{"formula": "hexagonal ZnPdSr", "sg": "P6̄m2", "xc": "r2SCAN", "phonon resistivity ρ_ph perpendicular to c at T = 300 K [micro-ohm cm]": 8.161, "phonon-limited resistivity along the c axis at 300 K [micro-ohm cm]": 19.94, "λ_e-ph": 0.251, "mean free path l_e of conduction electrons at 300 K [nm]": 14.82}